DFT results

compound  space group  system  theory  remark  result
hexagonal Rh₂Co₃  P-6m2  -  DFT (LDA)  -  N(E) within ~0.4 eV of EF 1.294 states/eV per atom; spin polarization near the Fermi level -8.67 %; max. atomic spin moment ms 1.639 μ_B
cubic K₄Ta₃BiO₁₂  Im-3m  -  OFR2  doubtful: it includes the strain energy of another functional's geometry  ΔHf -2.36 eV/atom
monoclinic Pd₈SbP₂(100) surface  C2/m  7.1 Å thin film  HSEsol  -  N(E) within ~0.2 eV of EF 0.359 states/eV per atom
monoclinic Sn₅Ge₈C  Cm  neutral Ge antisite on the Sn site (site 1 of 5), relative to the pure elements, supercell of 42 atoms  N12  doubtful: it includes the strain energy of another functional's geometry  energy of formation 0.79 eV
monoclinic Ba₄Ag₂O  P2₁/m  -  HISS  -  N(E) within ~0.4 eV of EF 0.578 states/eV per atom
Ga8Te3Se3S2  Cm  neutral S vacancy (site 1 of 2), 32-atom cell, from the pure elements  rVV10  -  energy of formation 2.89 eV
trigonal B₃P₂Sb  P3m1  neutral B antisite on the P site (site 4 of 4), 48-atom supercell  hybrid DFT (HSE06)  -  calculated largest spacing between adjacent energy levels near the Fermi level 0.696 eV; calculated energy separation between the highest filled and lowest empty states 0.000 eV
triclinic Bi₃O₅  P-1  substitutional Sn on the Bi site (site 1 of 4), 1 out of 12  DFT (LDA)  -  total spin magnetic moment of the cell 0.999 μ_B; max. atomic spin moment ms 0.156 μ_B